DFT results

crystal; space group; functional; remark; result
orthorhombic Sr2PtO4 (strontium platinum oxide); Cmmm; DFT (LDA); -; directionally averaged hole effective mass (harmonic mean) 1.411 m₀
orthorhombic SrYAgTe3 (strontium yttrium silver telluride); Cmcm; DFT-r2SCAN; -; directionally averaged hole effective mass (harmonic mean) 0.361 m₀
Na2AcYS4; P2/m; DFT-PBEsol; doubtful; directionally averaged hole effective mass (harmonic mean) 0.681 m₀
triclinic In2Se5S; P1; HSE06+D3(BJ); -; "directionally averaged hole effective mass (harmonic mean) 0.853 m₀; G_VRH 13.08 GPa; modulus of elasticity (Hill average) 33.33 GPa; maximum zone-centre vibrational frequency of the computational cell 312.7 cm^-1; mixing enthalpy with respect to P1 InSe3 and P1 InS3 -5.890 meV atom⁻¹; isotropic Poisson ratio (VRH) 0.274"
monoclinic Mg2ZrTiO6 (magnesium zirconium titanium oxide); C2/m; AM05; -; directionally averaged hole effective mass (harmonic mean) 1.038 m₀
monoclinic Sr2AuBiO6 (strontium gold bismuth oxide); C2/m; DFT-PBEsol; -; "directionally averaged hole effective mass (harmonic mean) 2.947 m₀; G_VRH 31.58 GPa; modulus of elasticity (Hill average) 85.78 GPa; isotropic Poisson ratio (VRH) 0.358; longitudinal sound speed in the polycrystalline material 4.367 km s⁻¹"
K2CaZn2Te4; C2/m; DFT-PBEsol; -; "directionally averaged hole effective mass (harmonic mean) 0.518 m₀; G_VRH 12.19 GPa; modulus of elasticity (Hill average) 30.93 GPa; isotropic Poisson ratio (VRH) 0.268; longitudinal sound speed in the polycrystalline material 2.944 km s⁻¹"
monoclinic YSc2In3Te6 (yttrium scandium indium telluride); C2/m; mTASK; -; directionally averaged hole effective mass (harmonic mean) 0.147 m₀
NaAgCdSiO4; I-4; DFT-PBEsol; -; "directionally averaged hole effective mass (harmonic mean) 3.212 m₀; G_VRH 20.06 GPa; modulus of elasticity (Hill average) 56.15 GPa; elastic constant C11 122.2 GPa; elastic constant C12 96.00 GPa"
hexagonal SrCa2I6 (strontium calcium iodide); P-6; DFT-PBEsol; doubtful; directionally averaged hole effective mass (harmonic mean) 0.819 m₀
tetragonal Cs2AlH5 (cesium aluminum hydride); P4/mmm; DFT (LDA); -; directionally averaged hole effective mass (harmonic mean) 0.919 m₀
monoclinic ZrTeSe4; C2/m; optB88-vdW; -; directionally averaged hole effective mass (harmonic mean) 0.138 m₀